Simulation summary

1. Ba7Hf(BO3)6 in R-3: r2SCAN average volume per atom 15 Å3/atom
2. Zr2Ta3Ge4 in Pnma: r2SCAN net magnetization 0.0 μB/atom